According to SevenNet-l3i5 (machine-learned potential), Ni2ZrSi (P63/mmc, #194) has a ΔE_f of -0.74 eV/atom.
At the r2SCAN level, BiCa5PO2 (Cm, #8) shows a first-shell ⟨d⟩ at the Ca site of 2.429 Å.
According to WC, PbAg7 (Fm-3m, #225) (remark: doubtful: it includes the strain energy of another functional's geometry) has a ΔE_f of 0.06 eV/atom.
At the r2SCAN level, AlCu2Ti (P63/mmc, #194) ((0001) biaxial strain, ε = -0.75%) shows a cell length a of 4.077 Å, a lattice constant c of 7.628 Å, a theoretical density of 6.107 g cm⁻³, an average nearest-neighbor distance of 2.484 Å, a shortest bond length from Al to its first coordination sphere of 2.450 Å and a longest center-to-vertex distance in the Al coordination polyhedron of 2.450 Å.
At the PBEsol level, SbAsSe (P4/nmm, #129) shows a theoretical density of 6.807 g cm⁻³, an average nearest-neighbor distance of 2.865 Å, a cell length a of 3.919 Å, a lattice constant c of 8.754 Å and a ⟨d_NN⟩ (Sb site, 9-fold coordination) of 3.017 Å.
At the HSE06+D3(BJ) level, C5H13N3O3 (P-1) (-1% biaxial strain in the (001) plane) shows a computed VBM–CBM gap of 5.75 eV.
At the HSE06 level, Cu3CoTi4 (I4mm, #107) ((001) biaxial strain, ε = +0.8%) shows a computed VBM–CBM gap of 0.00 eV.
At the rev-vdW-DF2 level, SbAs5S3Se6 (Cm) (+1.5% uniaxial strain along [100]) shows a computed VBM–CBM gap of 0.18 eV.
At the r2SCAN level, ZrAl3-type InPd3 ((001) biaxial strain, ε = -1%) (remark: doubtful: the average over energy may be far from the value at the Fermi level itself, and can even change the other way) shows a DOS within ~0.2 eV of E_F of 0.364 states/eV per atom.
According to rVV10, SnInCu2 (Pmc21, #26) (remark: doubtful) has a DOS within ~0.2 eV of E_F of 0.351 states/eV per atom.
According to OFR2, PdFeS2 (P-6m2, #187) (uniaxial strain ∥ [0001]: -3%) has a computed VBM–CBM gap of 0.00 eV.
At the WC level, V6C3N (R3) shows a DOS within ~0.2 eV of E_F of 0.671 states/eV per atom.
At the HSE06 level, PVO4 (Cmcm, #63) shows a computed VBM–CBM gap of 2.51 eV.
According to MGGAC, Nb3Au (P4/nmm) has a DOS within ~0.2 eV of E_F of 0.832 states/eV per atom.
At the MACE-MPA-0 (machine-learned potential) level, NiCoHfSi2 (Cccm, #66) shows a ΔE_f of -0.76 eV/atom.
At the r2SCAN level, CdBH5 (C2/c, #15) (lattice parameters set to ZnBH5 values) shows an electron band mass of 0.61 m₀.